Relaxed structures from a DFT study of interstitial Ag in MgZnO2 (Pmc21)

They can include metastable forms and reference structures, such as a clean host or a free molecule. Learned potentials proposed many of the starting structures, and made any amorphous part.

A periodic cell (AgMg16O32Zn16, charge +2, net moment 1 μB), relaxed in HSE06:
65
Lattice="-6.5291 5.614 5.1527 -6.5291 5.614 -5.1527 -6.5291 -5.614 5.1527" pbc="T T T"
Mg -6.464 4.649 -2.624
Mg -9.816 4.711 -2.551
O -4.87 3.719 -2.021
O -8.127 3.908 -1.956
O -9.823 6.667 -2.037
Zn -4.984 3.818 -0.09
Mg -3.295 0.887 -0.048
Mg -6.514 1.023 0.032
Zn -11.444 3.801 0.012
Zn -8.154 3.81 0.031
Mg -9.818 6.602 -0.017
Zn -11.411 9.39 -0.043
Mg -13.123 6.576 0.104
Mg -9.838 1.139 0.196
O -9.804 4.736 0.585
O -11.457 7.507 0.556
O -13.039 10.349 0.567
O -11.528 1.945 0.681
O -8.126 1.936 0.657
O -4.811 1.946 0.714
O -13.078 4.712 0.664
O -6.514 4.706 0.665
Mg -9.795 -0.947 2.533
Mg -6.6 -0.942 2.541
Zn -11.439 7.457 2.538
Zn -8.224 1.929 2.636
Mg -13.027 4.643 2.615
Mg -9.772 4.663 2.558
Mg -6.456 4.67 2.628
Zn -14.646 7.681 2.604
Zn -14.489 1.606 2.683
Zn -11.397 1.915 2.652
Zn -5.164 1.724 2.758
Ag -15.89 5.201 3.031
O -8.192 -1.892 3.122
O -14.666 3.551 3.112
O -4.804 3.654 3.11
O -4.959 -1.717 3.188
O -9.804 0.897 3.206
O -11.397 3.781 3.207
O -8.13 3.794 3.192
O -9.828 6.526 3.165
O -13.11 6.554 3.202
O -12.917 0.833 3.279
O -6.708 0.853 3.289
O -16.412 7.075 3.375
Zn -8.073 -1.811 5.057
Mg -6.586 -4.6 5.174
Mg -13.037 0.947 5.241
Mg -9.811 0.931 5.201
Zn -14.661 3.73 5.189
Zn -11.406 3.755 5.183
Zn -8.167 3.765 5.166
O -14.699 1.864 5.72
O -13.063 4.739 5.724
O -16.298 4.782 5.666
O -9.772 -0.995 5.813
O -11.424 1.879 5.785
O -8.211 1.891 5.808
O -9.789 4.699 5.792
O -8.297 -3.683 5.851
Mg -9.835 -2.631 6.98
Zn -14.733 1.834 7.708
Zn -11.575 2.034 7.736
O -13.088 0.951 8.36

A periodic cell (AgMg16O32Zn16, charge +1), relaxed in HSE06:
65
Lattice="-6.5291 5.614 5.1527 -6.5291 5.614 -5.1527 -6.5291 -5.614 5.1527" pbc="T T T"
Mg -9.793 4.667 -2.542
Mg -6.463 4.665 -2.535
O -8.131 3.818 -1.947
O -9.793 6.538 -1.931
O -4.867 3.757 -1.806
Zn -11.595 9.336 -0.261
Mg -9.793 1.047 -0.176
Mg -3.264 0.936 0.002
Zn -11.396 3.764 0.028
Zn -8.19 3.764 0.028
Mg -9.793 6.585 0.034
Mg -13.008 0.949 0.064
Mg -6.578 0.949 0.063
Zn -5.011 3.683 0.281
O -4.907 1.792 0.6
O -11.377 1.876 0.619
O -8.209 1.876 0.619
O -9.793 4.728 0.635
O -13 4.752 0.612
O -6.586 4.752 0.612
O -11.423 7.536 0.609
O -13.014 10.307 0.632
Mg -6.594 -0.949 2.618
Zn -14.675 1.776 2.578
Zn -4.911 1.776 2.578
Zn -11.37 1.889 2.631
Zn -8.216 1.889 2.631
Mg -12.985 4.712 2.557
Mg -9.793 4.672 2.597
Mg -6.601 4.712 2.556
Zn -14.595 7.58 2.611
Mg -16.322 4.679 2.742
Zn -11.454 7.474 2.658
O -14.597 3.708 2.939
O -4.988 3.708 2.937
O -16.322 6.676 2.939
O -4.926 -1.796 3.206
O -13.013 0.924 3.183
O -6.573 0.924 3.183
O -11.414 3.786 3.192
O -8.172 3.786 3.192
O -13.06 6.542 3.245
O -9.793 6.55 3.181
O -8.19 -1.857 3.347
O -9.793 1.08 3.488
Mg -9.793 -0.79 3.78
Zn -14.521 3.722 4.893
O -16.322 4.726 4.87
Mg -13.067 0.988 5.145
Mg -6.52 0.988 5.145
Zn -11.431 3.8 5.168
Zn -8.155 3.8 5.167
Zn -8.044 -1.932 5.431
Mg -9.793 1.161 5.571
O -8.15 -3.822 5.753
O -9.793 -0.881 5.752
O -14.692 1.923 5.762
O -11.53 1.955 5.803
O -8.057 1.955 5.803
O -13.101 4.694 5.785
O -9.793 4.698 5.793
Ag -16.323 3.733 6.757
Zn -14.661 1.86 7.81
Zn -11.521 1.966 7.764
O -13.056 0.928 8.398

A periodic cell (AgMg16O32Zn16, net moment 1 μB), relaxed in HSE06 with forces of up to 0.11 eV/Å left:
65
Lattice="-6.5291 5.614 5.1527 -6.5291 5.614 -5.1527 -6.5291 -5.614 5.1527" pbc="T T T"
Mg -9.793 4.655 -2.548
Mg -6.457 4.66 -2.547
O -8.129 3.823 -1.95
O -9.793 6.523 -1.934
O -4.899 3.761 -1.761
Zn -11.575 9.345 -0.26
Mg -9.793 1.062 -0.189
Mg -3.264 0.936 0.007
Zn -11.403 3.772 0.026
Zn -8.183 3.772 0.026
Mg -9.793 6.587 0.03
Mg -13.01 0.956 0.063
Mg -6.576 0.956 0.064
Zn -5.013 3.683 0.292
O -4.905 1.783 0.617
O -11.378 1.884 0.614
O -8.209 1.884 0.614
O -9.793 4.729 0.632
O -12.992 4.76 0.627
O -6.594 4.76 0.627
O -11.431 7.523 0.59
O -13.024 10.312 0.62
Mg -6.6 -0.954 2.606
Zn -14.673 1.775 2.591
Zn -4.913 1.775 2.591
Zn -11.361 1.873 2.628
Zn -8.225 1.873 2.628
Mg -12.975 4.715 2.565
Mg -9.793 4.663 2.592
Mg -6.611 4.715 2.565
Zn -14.581 7.583 2.611
Mg -16.322 4.678 2.747
Zn -11.435 7.495 2.651
O -14.586 3.709 2.926
O -4.999 3.709 2.925
O -16.322 6.688 2.915
O -4.928 -1.791 3.203
O -13.008 0.915 3.177
O -6.578 0.914 3.178
O -11.41 3.774 3.188
O -8.177 3.774 3.188
O -13.047 6.545 3.248
O -9.793 6.525 3.193
O -8.158 -1.853 3.391
O -9.793 1.08 3.517
Mg -9.793 -0.803 3.781
O -16.322 4.757 4.83
Zn -14.541 3.732 4.893
Mg -13.062 0.983 5.138
Mg -6.524 0.983 5.139
Zn -11.43 3.794 5.163
Zn -8.156 3.793 5.163
Zn -8.044 -1.931 5.444
Mg -9.793 1.161 5.59
O -14.684 1.908 5.742
O -8.152 -3.83 5.769
O -9.793 -0.872 5.772
O -11.534 1.953 5.804
O -8.052 1.953 5.804
O -13.091 4.698 5.773
O -9.793 4.697 5.791
Ag -16.323 3.732 6.736
Zn -14.681 1.881 7.803
Zn -11.534 1.969 7.763
O -13.068 0.931 8.4

A periodic cell (AgMg16O32Zn16, charge -1), relaxed in HSE06:
65
Lattice="-6.5291 5.614 5.1527 -6.5291 5.614 -5.1527 -6.5291 -5.614 5.1527" pbc="T T T"
Mg -6.51 4.673 -2.483
O -9.679 6.765 -2.497
Mg -9.908 4.715 -2.367
O -8.174 3.722 -2.01
O -4.865 3.761 -1.986
O -10.855 5.409 -0.677
Mg -9.846 7.023 -0.474
Zn -11.511 3.668 -0.171
Mg -6.471 0.902 -0.018
Mg -9.746 0.978 0.004
Zn -8.086 3.647 0.001
Zn -4.827 3.744 -0.024
Mg -12.743 6.407 -0.028
Zn -11.444 9.482 0.024
Mg -3.203 1.025 0.417
O -8.082 1.772 0.589
O -11.393 1.863 0.569
O -4.935 1.888 0.566
O -6.441 4.639 0.575
O -13.082 4.583 0.678
O -11.354 7.665 0.655
O -13.021 10.377 0.722
Ag -9.654 5.049 1.241
Zn -5.023 1.903 2.513
Zn -14.442 1.978 2.475
Mg -6.611 4.576 2.548
Mg -9.782 -0.962 2.551
Mg -6.541 -0.984 2.586
Zn -11.344 1.908 2.589
Zn -8.16 1.885 2.584
Mg -16.285 4.601 2.58
Mg -12.966 4.635 2.624
Zn -14.634 7.404 2.607
Zn -11.338 7.473 2.627
O -4.984 -2.099 2.885
O -8.175 -1.912 3.111
O -12.984 0.933 3.208
O -9.759 0.891 3.177
O -6.556 0.891 3.152
O -14.635 3.777 3.211
O -4.896 3.754 3.185
O -16.271 6.458 3.199
O -12.977 6.506 3.189
O -11.422 3.696 3.385
O -9.786 6.54 3.445
O -8.025 3.613 3.484
Mg -9.706 4.574 3.676
Mg -6.476 -4.684 5.1
Zn -8.134 -1.866 5.093
Mg -9.68 0.886 5.147
Mg -13.078 0.899 5.17
Zn -14.662 3.791 5.187
Zn -11.486 3.59 5.436
Zn -7.966 3.568 5.453
O -8.01 -3.713 5.675
O -11.372 1.681 5.716
O -14.72 1.88 5.682
O -9.749 4.617 5.73
O -16.296 4.736 5.748
O -9.74 -0.971 5.77
O -8.004 1.673 5.801
O -13.047 4.69 5.786
Zn -11.406 1.643 7.688
Zn -14.743 1.779 7.73
O -13.089 0.819 8.295

A periodic cell (AgMg16O32Zn16, charge +3), relaxed in HSE06 with forces of up to 0.16 eV/Å left:
65
Lattice="-6.5291 5.614 5.1527 -6.5291 5.614 -5.1527 -6.5291 -5.614 5.1527" pbc="T T T"
Mg -9.535 4.528 -2.598
Mg -6.454 4.64 -2.548
O -10.007 6.466 -2.13
O -4.847 3.689 -1.951
O -8.009 3.676 -1.918
Mg -6.598 1.018 -0.398
Mg -3.133 0.847 -0.185
Mg -13.032 0.955 -0.006
Mg -9.739 0.978 0.021
Zn -11.285 3.686 0.04
Zn -4.877 3.715 0.044
Mg -9.721 6.527 0.015
Zn -8.042 3.709 0.059
Zn -11.341 9.557 0.133
O -4.89 1.647 0.384
O -13.055 4.579 0.408
Mg -13.093 6.591 0.396
O -11.348 7.535 0.437
O -9.716 4.665 0.512
O -8.073 1.826 0.564
O -11.394 1.852 0.555
O -6.452 4.695 0.612
O -13.025 10.324 0.641
Ag -5.057 0.118 1.725
Mg -13.02 4.527 2.447
Zn -11.422 1.798 2.547
Mg -9.715 4.596 2.489
Zn -14.761 7.498 2.52
Zn -11.307 7.491 2.506
Mg -9.761 -0.961 2.606
Zn -8.144 1.835 2.564
Zn -14.696 1.856 2.566
Mg -16.292 4.727 2.629
Mg -6.488 4.733 2.573
O -13.027 6.483 2.775
O -4.893 -1.638 3.002
O -11.367 3.709 3.038
O -9.735 6.477 3.021
O -8.083 3.736 3.104
O -13.088 0.905 3.161
O -9.79 0.904 3.163
O -14.66 3.743 3.171
O -16.342 6.613 3.203
O -8.256 -1.958 3.269
O -4.864 3.913 3.273
Zn -5.069 2.076 3.438
Mg -6.676 -0.975 3.512
O -6.62 0.954 3.469
Zn -11.249 3.637 4.981
Mg -13.016 0.942 5.124
Mg -9.799 0.925 5.127
Zn -8.038 3.707 5.068
Zn -14.637 3.747 5.162
Zn -8.347 -2.012 5.262
O -12.833 4.843 5.579
O -14.645 1.877 5.67
O -11.409 1.868 5.713
O -8.235 1.89 5.741
O -9.675 4.628 5.707
O -8.168 -3.843 5.771
O -9.822 -0.93 5.82
O -16.188 4.731 5.796
Zn -14.637 1.872 7.657
Zn -11.434 1.912 7.67
O -13.025 0.994 8.327

A periodic cell (AgMg16O32Zn16, charge +3, net moment 2 μB), relaxed in DD-RSH-CAM:
65
Lattice="-6.5291 5.614 5.1527 -6.5291 5.614 -5.1527 -6.5291 -5.614 5.1527" pbc="T T T"
Mg -6.473 4.667 -2.541
Mg -9.604 4.627 -2.429
O -4.852 3.728 -1.995
O -8.04 3.697 -1.944
O -9.733 6.507 -1.864
Mg -6.622 1.073 -0.46
Mg -3.182 0.926 -0.17
Mg -9.748 0.948 -0.001
Mg -13.042 0.955 0.002
Zn -8.056 3.711 0.042
Zn -4.902 3.73 0.007
Zn -11.274 3.664 0.073
Mg -9.658 6.51 0.114
Zn -11.415 9.545 0.125
O -4.94 1.692 0.288
O -13.054 4.623 0.412
Mg -13.052 6.607 0.424
O -11.339 7.526 0.431
O -8.088 1.816 0.541
O -11.392 1.819 0.563
O -9.707 4.642 0.57
O -6.476 4.688 0.63
O -13.097 10.334 0.653
Ag -5.125 0.094 1.681
Zn -11.375 1.783 2.542
Zn -8.108 1.855 2.537
Mg -13.027 4.559 2.451
Mg -9.719 4.615 2.513
Zn -14.779 7.522 2.491
Zn -11.296 7.517 2.511
Mg -9.746 -0.953 2.599
Zn -14.653 1.822 2.597
Mg -16.323 4.72 2.597
Mg -6.493 4.704 2.591
O -13.032 6.523 2.732
O -11.369 3.714 3.02
O -9.728 6.49 3.041
O -4.88 -1.733 3.121
O -14.677 3.752 3.1
O -13.014 0.913 3.193
O -9.722 0.91 3.162
O -6.441 0.899 3.204
O -8.111 3.741 3.159
O -16.315 6.583 3.189
O -8.233 -1.929 3.293
O -4.872 3.877 3.277
Zn -4.799 2.013 3.424
Mg -6.628 -1.011 3.567
Zn -11.288 3.589 4.952
Mg -9.781 0.912 5.117
Zn -14.8 3.667 5.072
Zn -8.104 3.745 5.114
Mg -13 0.934 5.152
O -13.028 4.721 5.173
Zn -8.343 -1.995 5.288
O -14.602 1.877 5.739
O -11.38 1.853 5.726
O -8.207 1.898 5.689
O -8.173 -3.837 5.771
O -9.845 -0.926 5.801
O -16.254 4.715 5.793
O -9.907 4.748 5.825
Zn -14.608 1.883 7.709
Zn -11.416 1.901 7.704
O -13.011 0.96 8.346

A periodic cell (AgMg16O32Zn16, charge +2, net moment 1 μB), relaxed in DD-RSH-CAM with forces of up to 0.19 eV/Å left:
65
Lattice="-6.5291 5.614 5.1527 -6.5291 5.614 -5.1527 -6.5291 -5.614 5.1527" pbc="T T T"
Mg -6.469 4.664 -2.615
O -4.876 3.731 -2.029
O -8.131 3.913 -1.962
O -9.822 6.67 -2.031
Zn -4.98 3.817 -0.089
Mg -3.293 0.89 -0.041
Mg -6.52 1.01 0.034
Zn -11.442 3.803 0.013
Zn -8.158 3.813 0.032
Mg -9.815 6.596 -0.012
Zn -11.415 9.387 -0.04
Mg -13.122 6.569 0.098
Mg -9.833 1.135 0.195
O -9.805 4.738 0.597
O -11.456 7.497 0.553
O -13.042 10.348 0.58
O -11.517 1.938 0.674
O -8.128 1.934 0.653
O -4.807 1.945 0.715
O -13.078 4.712 0.658
O -6.514 4.71 0.658
Mg -9.796 -0.941 2.528
Zn -11.439 7.461 2.541
Mg -6.594 -0.936 2.552
Mg -3.287 -0.894 2.595
Zn -11.4 1.911 2.65
Zn -8.215 1.922 2.636
Mg -13.027 4.645 2.604
Mg -9.777 4.672 2.567
Mg -6.467 4.673 2.616
Zn -14.64 7.689 2.6
Zn -14.497 1.627 2.69
Zn -5.151 1.729 2.758
Ag -15.913 5.182 3.035
O -8.191 -1.881 3.117
O -14.67 3.559 3.113
O -4.813 3.656 3.104
O -4.953 -1.721 3.182
O -9.803 0.898 3.204
O -11.404 3.783 3.201
O -8.137 3.794 3.188
O -13.117 6.549 3.206
O -9.826 6.53 3.176
O -12.925 0.841 3.278
O -6.695 0.855 3.289
O -16.402 7.052 3.375
Zn -8.081 -1.812 5.06
Mg -6.576 -4.61 5.177
Mg -13.034 0.942 5.234
Mg -9.809 0.928 5.195
Zn -14.654 3.722 5.197
Zn -11.407 3.757 5.18
Zn -8.168 3.767 5.165
O -14.696 1.853 5.721
O -13.06 4.736 5.74
O -16.295 4.781 5.657
O -9.774 -0.999 5.818
O -11.424 1.874 5.78
O -8.208 1.884 5.804
O -9.791 4.704 5.79
O -8.298 -3.683 5.855
Mg -9.84 -2.625 6.974
Zn -14.73 1.839 7.712
Zn -11.565 2.028 7.736
O -13.085 0.95 8.367

A periodic cell (AgMg16O32Zn16, charge +1), relaxed in DD-RSH-CAM with forces of up to 0.12 eV/Å left:
65
Lattice="-6.5291 5.614 5.1527 -6.5291 5.614 -5.1527 -6.5291 -5.614 5.1527" pbc="T T T"
Mg -9.793 4.675 -2.541
Mg -6.468 4.675 -2.531
O -8.133 3.817 -1.954
O -9.793 6.543 -1.93
O -4.869 3.765 -1.804
Zn -11.585 9.343 -0.265
Mg -9.793 1.028 -0.171
Mg -3.264 0.935 0.009
Zn -11.394 3.768 0.026
Zn -8.192 3.768 0.026
Mg -13.047 6.599 0.004
Mg -9.793 6.587 0.032
Mg -13.008 0.943 0.055
Mg -6.578 0.943 0.055
Zn -5.015 3.688 0.282
O -4.912 1.791 0.598
O -11.379 1.871 0.609
O -8.207 1.871 0.609
O -9.793 4.735 0.64
O -12.993 4.753 0.623
O -6.593 4.753 0.623
O -11.418 7.545 0.61
O -13.012 10.309 0.632
Mg -6.589 -0.94 2.622
Zn -14.672 1.782 2.572
Zn -4.914 1.782 2.572
Zn -11.377 1.889 2.633
Zn -8.209 1.889 2.633
Mg -12.983 4.713 2.557
Mg -9.793 4.682 2.599
Mg -6.604 4.713 2.557
Zn -14.607 7.575 2.604
Mg -16.322 4.684 2.745
Zn -11.457 7.473 2.67
O -14.595 3.715 2.935
O -4.991 3.716 2.934
O -16.322 6.669 2.952
O -4.924 -1.797 3.199
O -13.019 0.925 3.198
O -6.567 0.925 3.198
O -11.412 3.791 3.191
O -8.174 3.791 3.191
O -13.063 6.54 3.242
O -9.793 6.553 3.193
O -8.188 -1.849 3.349
O -9.793 1.057 3.469
Mg -9.793 -0.799 3.776
Zn -14.531 3.73 4.889
O -16.323 4.714 4.87
Mg -13.068 0.985 5.157
Zn -11.431 3.798 5.172
Zn -8.156 3.799 5.172
Zn -8.041 -1.927 5.432
Mg -9.793 1.147 5.543
O -9.793 -0.885 5.73
O -8.145 -3.823 5.751
O -14.697 1.931 5.763
O -11.518 1.947 5.797
O -8.068 1.947 5.797
O -13.103 4.696 5.785
O -9.793 4.702 5.798
Ag -16.323 3.719 6.77
Zn -14.658 1.859 7.822
Zn -11.508 1.961 7.757
O -13.052 0.926 8.394

A periodic cell (AgMg16O32Zn16, net moment 1 μB), relaxed in DD-RSH-CAM:
65
Lattice="-6.5291 5.614 5.1527 -6.5291 5.614 -5.1527 -6.5291 -5.614 5.1527" pbc="T T T"
Mg -9.793 4.674 -2.544
Mg -6.463 4.673 -2.536
O -8.134 3.822 -1.958
O -9.793 6.536 -1.93
O -4.902 3.766 -1.757
Zn -11.57 9.352 -0.265
Mg -9.793 1.037 -0.186
Mg -3.264 0.928 0.019
Zn -11.399 3.773 0.023
Zn -8.187 3.773 0.023
Mg -13.05 6.592 0.002
Mg -9.793 6.584 0.032
Mg -13.016 0.946 0.054
Mg -6.57 0.946 0.055
Zn -5.02 3.689 0.292
O -4.909 1.784 0.614
O -11.381 1.874 0.6
O -8.205 1.874 0.6
O -9.793 4.731 0.638
O -12.982 4.758 0.639
O -6.604 4.759 0.639
O -11.425 7.532 0.591
O -13.021 10.312 0.624
Mg -6.594 -0.941 2.617
Zn -14.67 1.782 2.585
Zn -4.916 1.782 2.585
Zn -11.37 1.874 2.628
Zn -8.216 1.874 2.628
Mg -12.973 4.716 2.567
Mg -9.793 4.675 2.596
Mg -6.613 4.716 2.567
Zn -14.592 7.577 2.604
Mg -16.322 4.694 2.737
Zn -11.438 7.492 2.666
O -14.589 3.718 2.923
O -4.997 3.718 2.922
O -16.322 6.692 2.926
O -4.923 -1.793 3.195
O -13.014 0.92 3.195
O -6.572 0.92 3.196
O -11.407 3.777 3.187
O -8.179 3.778 3.187
O -13.052 6.543 3.244
O -9.793 6.529 3.209
O -8.155 -1.848 3.396
O -9.793 1.065 3.493
Mg -9.793 -0.808 3.771
O -16.322 4.738 4.81
Zn -14.545 3.738 4.888
Mg -13.065 0.979 5.154
Zn -11.432 3.794 5.168
Zn -8.155 3.794 5.168
Zn -8.036 -1.925 5.445
Mg -9.793 1.139 5.557
O -9.793 -0.883 5.742
O -14.69 1.918 5.744
O -8.148 -3.83 5.767
O -11.52 1.945 5.797
O -8.066 1.946 5.797
O -13.094 4.698 5.777
O -9.793 4.691 5.8
Ag -16.323 3.73 6.748
Zn -14.677 1.878 7.818
Zn -11.523 1.963 7.756
O -13.064 0.93 8.396

A periodic cell (AgMg16O32Zn16, charge -1), relaxed in DD-RSH-CAM with forces of up to 0.10 eV/Å left:
65
Lattice="-6.5291 5.614 5.1527 -6.5291 5.614 -5.1527 -6.5291 -5.614 5.1527" pbc="T T T"
Mg -6.499 4.689 -2.499
O -9.663 6.747 -2.423
Mg -9.919 4.723 -2.335
O -8.162 3.742 -2.017
O -4.86 3.775 -1.973
O -10.938 5.395 -0.7
Mg -9.824 6.919 -0.384
Zn -11.623 3.624 -0.262
Mg -12.722 6.382 -0.054
Mg -6.463 0.906 -0.003
Mg -9.743 0.977 0.005
Zn -8.054 3.659 0
Zn -4.83 3.749 -0.007
Zn -11.417 9.459 0.033
Mg -3.201 1.024 0.385
O -11.411 1.844 0.549
O -8.074 1.776 0.578
O -4.918 1.887 0.584
O -6.439 4.65 0.603
O -13.1 4.576 0.685
O -11.339 7.64 0.662
O -13.003 10.358 0.717
Ag -9.857 4.832 1.23
Zn -4.974 1.897 2.542
Zn -14.463 1.976 2.494
Mg -6.555 -0.957 2.553
Mg -9.778 -0.943 2.56
Zn -11.343 1.921 2.579
Zn -8.152 1.903 2.584
Mg -16.274 4.619 2.585
Mg -6.571 4.592 2.574
Mg -12.974 4.655 2.631
Zn -14.627 7.413 2.605
Zn -11.333 7.482 2.642
O -5.004 -2.092 2.848
O -8.171 -1.893 3.12
O -6.555 0.909 3.132
O -12.976 0.942 3.204
O -9.755 0.909 3.177
O -14.628 3.789 3.204
O -4.876 3.763 3.189
O -16.27 6.47 3.201
O -12.972 6.52 3.205
O -11.402 3.728 3.363
O -9.768 6.55 3.437
O -8.008 3.647 3.474
Mg -9.679 4.606 3.677
Mg -6.492 -4.707 5.112
Zn -8.155 -1.872 5.109
Mg -9.679 0.89 5.144
Mg -13.061 0.897 5.161
Zn -14.664 3.784 5.177
Zn -11.475 3.605 5.42
Zn -7.964 3.574 5.446
O -8.02 -3.722 5.688
O -11.368 1.693 5.706
O -14.695 1.877 5.684
O -9.742 4.634 5.694
O -9.746 -0.958 5.777
O -8.01 1.683 5.798
O -16.288 4.737 5.761
O -13.046 4.69 5.769
Zn -11.405 1.644 7.673
Zn -14.734 1.791 7.727
O -13.082 0.831 8.307

A periodic cell (AgMg16O32Zn16, charge +3), relaxed in DD-RSH-CAM with forces of up to 0.16 eV/Å left:
65
Lattice="-6.5291 5.614 5.1527 -6.5291 5.614 -5.1527 -6.5291 -5.614 5.1527" pbc="T T T"
Mg -9.532 4.532 -2.608
Mg -6.455 4.649 -2.552
O -9.999 6.446 -2.125
O -4.847 3.699 -1.966
O -8.016 3.695 -1.925
Mg -6.598 0.997 -0.366
Mg -3.133 0.848 -0.174
Mg -13.03 0.947 -0.013
Mg -9.744 0.971 0.009
Zn -4.88 3.734 0.022
Mg -9.722 6.514 0.028
Zn -11.297 3.695 0.074
Zn -8.05 3.707 0.054
Zn -11.348 9.555 0.125
O -4.897 1.602 0.423
O -13.056 4.593 0.408
Mg -13.098 6.598 0.355
O -11.349 7.526 0.428
O -11.396 1.848 0.548
O -9.719 4.664 0.533
O -8.082 1.819 0.555
O -6.457 4.691 0.615
O -13.029 10.326 0.643
Ag -5.03 0.098 1.726
Zn -11.413 1.797 2.545
Mg -13.02 4.552 2.455
Mg -9.718 4.61 2.503
Zn -14.743 7.498 2.539
Zn -11.317 7.491 2.504
Mg -9.758 -0.953 2.603
Zn -8.141 1.844 2.566
Zn -14.686 1.856 2.555
Mg -16.301 4.728 2.618
Mg -6.489 4.731 2.573
O -13.025 6.489 2.812
O -4.906 -1.612 2.978
O -11.373 3.713 3.028
O -9.741 6.485 3.04
O -8.087 3.748 3.103
O -13.084 0.907 3.165
O -9.783 0.904 3.169
O -14.661 3.748 3.155
O -16.34 6.609 3.197
O -8.248 -1.941 3.271
O -4.865 3.913 3.273
Zn -5.033 2.067 3.437
Mg -6.68 -0.953 3.515
O -6.612 0.968 3.467
Zn -11.256 3.631 4.975
Mg -13.019 0.933 5.123
Mg -9.785 0.921 5.13
Zn -14.662 3.731 5.143
Zn -8.049 3.708 5.073
Zn -8.337 -2.008 5.257
O -12.805 4.842 5.599
O -14.648 1.868 5.671
O -11.406 1.853 5.7
O -9.683 4.63 5.703
O -8.163 -3.844 5.761
O -9.826 -0.936 5.816
O -8.228 1.887 5.757
O -16.191 4.731 5.795
Zn -14.645 1.878 7.669
Zn -11.435 1.888 7.654
O -13.029 0.99 8.323

A periodic cell (AgMg16O32Zn16, charge +3, net moment 2 μB), relaxed in HSE06:
65
Lattice="-6.5291 5.614 5.1527 -6.5291 5.614 -5.1527 -6.5291 -5.614 5.1527" pbc="T T T"
Mg -6.469 4.655 -2.545
Mg -9.601 4.596 -2.444
O -4.852 3.719 -1.975
O -8.03 3.68 -1.943
O -9.8 6.496 -1.93
Mg -6.622 1.062 -0.465
Mg -3.174 0.928 -0.18
Mg -13.044 0.961 0.004
Mg -9.745 0.957 0.012
Zn -8.052 3.712 0.04
Zn -4.897 3.729 0.026
Zn -11.279 3.664 0.086
Mg -9.668 6.541 0.091
Zn -11.394 9.542 0.117
O -4.927 1.722 0.289
O -13.054 4.61 0.418
O -11.339 7.536 0.432
O -8.084 1.827 0.548
O -9.709 4.658 0.54
Mg -13.05 6.602 0.463
O -11.395 1.822 0.565
O -6.477 4.694 0.623
O -13.086 10.327 0.643
Ag -5.139 0.077 1.662
Zn -11.385 1.776 2.544
Zn -8.118 1.85 2.532
Mg -13.02 4.539 2.48
Mg -9.718 4.604 2.499
Zn -14.789 7.518 2.481
Zn -11.29 7.521 2.508
Mg -9.749 -0.965 2.594
Zn -14.669 1.828 2.606
Mg -16.311 4.714 2.62
Mg -6.502 4.705 2.585
O -13.031 6.517 2.706
O -11.356 3.696 3.012
O -9.73 6.483 3.023
O -4.881 -1.753 3.112
O -14.672 3.743 3.132
O -13.032 0.909 3.185
O -9.731 0.902 3.152
O -6.467 0.892 3.212
O -8.11 3.732 3.154
O -16.315 6.587 3.196
O -8.25 -1.952 3.301
O -4.88 3.88 3.264
Zn -4.845 2.023 3.388
Mg -6.637 -1.034 3.56
Zn -11.337 3.601 4.95
Mg -13.004 0.941 5.148
Mg -9.79 0.919 5.111
Zn -14.676 3.743 5.126
Zn -8.094 3.738 5.102
Zn -8.347 -1.998 5.306
O -12.955 4.787 5.302
O -14.599 1.903 5.723
O -11.387 1.861 5.729
O -8.214 1.9 5.68
O -8.174 -3.838 5.787
O -9.84 -0.919 5.814
O -16.233 4.713 5.785
O -9.885 4.735 5.814
Zn -14.608 1.881 7.691
Zn -11.42 1.896 7.7
O -13.017 0.96 8.343

A periodic cell (AgMg16O32Zn16, charge -1), relaxed in HSE06 with forces of up to 0.13 eV/Å left:
65
Lattice="-6.5291 5.614 5.1527 -6.5291 5.614 -5.1527 -6.5291 -5.614 5.1527" pbc="T T T"
Mg -6.505 4.677 -2.482
Mg -9.919 4.713 -2.355
O -9.655 6.747 -2.434
O -8.178 3.74 -2.008
O -4.86 3.765 -1.977
O -10.942 5.397 -0.704
Mg -9.818 6.932 -0.391
Zn -11.623 3.621 -0.25
Mg -6.464 0.922 -0.01
Mg -9.743 0.991 0
Zn -8.077 3.679 0.005
Zn -4.83 3.742 -0.014
Mg -12.734 6.396 -0.042
Zn -11.421 9.469 0.027
Mg -3.197 1.025 0.406
O -8.079 1.792 0.579
O -11.407 1.855 0.554
O -4.919 1.89 0.596
O -6.44 4.652 0.585
O -13.113 4.579 0.684
O -11.34 7.652 0.667
O -13.008 10.362 0.724
Ag -9.865 4.846 1.237
Zn -14.444 1.983 2.492
Mg -9.781 -0.95 2.554
Mg -6.551 -0.964 2.562
Zn -11.341 1.924 2.573
Zn -8.16 1.913 2.57
Zn -4.986 1.894 2.554
Mg -16.274 4.61 2.581
Mg -6.582 4.575 2.555
Mg -12.97 4.651 2.628
Zn -14.624 7.42 2.611
Zn -11.321 7.473 2.635
O -5.002 -2.11 2.854
O -8.172 -1.905 3.112
O -6.567 0.909 3.136
O -12.969 0.941 3.205
O -9.755 0.909 3.167
O -14.627 3.787 3.212
O -4.88 3.763 3.19
O -16.264 6.469 3.194
O -12.967 6.522 3.194
O -11.4 3.724 3.357
O -8.005 3.633 3.483
O -9.768 6.56 3.466
Mg -9.674 4.604 3.682
Mg -6.483 -4.705 5.102
Zn -8.159 -1.873 5.093
Mg -9.667 0.892 5.137
Mg -13.062 0.907 5.166
Zn -14.664 3.786 5.184
Zn -11.478 3.601 5.418
Zn -7.957 3.563 5.456
O -8.008 -3.717 5.687
O -11.357 1.692 5.698
O -14.693 1.881 5.696
O -9.741 4.623 5.729
O -9.75 -0.96 5.771
O -7.993 1.672 5.802
O -16.286 4.746 5.751
O -13.042 4.699 5.765
Zn -11.403 1.626 7.669
Zn -14.742 1.78 7.723
O -13.088 0.819 8.295
